Simulation summary

crystal	system	method	remark	log10 of the net rate per site in s⁻¹, ignoring competing reactions (150 °C)	log10 of the net rate per site in s⁻¹, ignoring competing reactions (250 °C)	log10 of the net rate per site in s⁻¹, ignoring competing reactions (350 °C)	log10 of the net rate per site in s⁻¹, ignoring competing reactions (450 °C)
amorphous Si3N4 with surface densities of 4.3 NH2 and 4.3 NH per nm²	reaction N-H* + Ge2H6 → N-GeH2(GeH3)* + H2, supercell area 1.16 nm², p_gas = 10 Pa	transition-state theory on HSE06-D3(BJ)//r2SCAN+rVV10	r2SCAN+rVV10 missed its lab check on sticking probabilities; its edge-sharing tetrahedra may be unusually reactive; one patch of a glass that a learned potential made; the slab has a lower form; with estimated vibrations	-14.0	-11.2	-9.2	-7.8